Q: What does HISS give for N on C's site with added H near the interface of nitrided SiO2 on the polar faces of 4H-SiC (1.4 Å into the 4H-SiC from interface 1, the Si face, (0001), of 4H-SiC against nitrided SiO2) (remark: one site in one model; its depth differs with its charge; not checked against measurements)?
A: The energy gain on capture of a free H atom (positive if bound) without change of the charge state +1 is 0.21 eV, the H binding energy E_B w.r.t. the free atom in the p-type limit (E_F at the VBM of 4H-SiC, positive means bound) is 3.50 eV and the H binding energy E_b (free-atom reference, positive if bound, E_F at 4H-SiC midgap) is 1.67 eV.

Task: estimate the DFT (r2SCAN) result for Sn on Ga's site with added H near the interface of amorphous Al2O3 on β-Ga2O3(-201) (β-Ga2O3, 0.5 Å from interface 1) (remark: one site in one model; includes a wider rearrangement of the stack; not checked against measurements).
Answer: binding energy (positive if bound) relative to a free H atom (Fermi level at the CBM of β-Ga2O3) 2.65 eV